At the DFT-PBEsol level, LuSeF [P4/nmm] shows a formation energy of -2.77 eV atom⁻¹.
At the PET-OMat-S (machine-learned potential) level, MgPb2Fe2S5 [R3m] shows a polycrystalline shear modulus in the Voigt-Reuss-Hill approximation of 28.55 GPa, an aggregate Young's modulus Y (VRH) of 74.16 GPa, an elastic stiffness c11 of 87.28 GPa, an elastic stiffness c12 of 41.89 GPa, an elastic stiffness c13 of 47.78 GPa and an elastic stiffness c33 of 108.7 GPa.
According to DFT-PBEsol, Zr2InAl [P4/mmm] (+0.5% biaxial strain in the (100) plane) (remark: without LO-TO splitting) has a highest Γ-point phonon frequency of 304 cm⁻¹.
According to DFT-r2SCAN, ordered SnS₀.₂Te₀.₈ [No. 12] (in the unit cell of Pb₅STe₄) has a ⟨dNN⟩ of 3.066 Å and a ⟨d⟩ from the Sn site to its 6 NNs of 3.217 Å.
According to DFT-PBEsol, SrZrAu2Zn2 [P-3m1] has a formation energy of -0.52 eV atom⁻¹.
According to HSE12s, ordered Hf₀.₅Ti₀.₅NiW [No. 44] has an electronic DOS in a window of about ±0.4 eV centered on the Fermi energy of 0.713 states/eV per atom, a polycrystalline shear modulus in the Voigt-Reuss-Hill approximation of 71.40 GPa, an aggregate Young's modulus Y (VRH) of 191.8 GPa, a highest phonon frequency at q = 0 for the cell used in the calculation of 300.1 cm⁻¹, a VRH Poisson's ratio of 0.343 and a polycrystalline longitudinal sound velocity of 4.817 km s⁻¹.
At the DFT-HSE06 level, perovskite potassium zinc fluoride [No. 221] (at p = 20 GPa) shows a calculated lowest direct band-gap energy E_dir of 9.498 eV.
At the LAK level, PbB₂SnO₆ [No. 148] (+1% [0001] uniaxial strain) shows a strain energy per atom of 0.167 meV/atom and a σ_uniaxial (tensile > 0) of 0.767 GPa.
According to PET-OMat-S (machine-learned potential), LaCu4In [F-43m] (+2% biaxial strain in the (001) plane, other dimensions held) (remark: without LO-TO splitting) has a highest Γ-point phonon frequency of 192 cm⁻¹.
At the DFT-r2SCAN level, BaFeRhP₂ [No. 119] (+1% [001] uniaxial strain) shows a softest optical mode frequency at q = 0 (negative if unstable) of 83.81 cm⁻¹.
According to LDA+U, YLuVAsO₈ [No. 119] has a B0 of 156 GPa.
At the r2SCAN+rVV10 level, Mg3Cd3Zn4Sn2 [I4/mmm] shows an electronic DOS in a window of about ±0.4 eV centered on the Fermi energy of 0.315 states/eV per atom.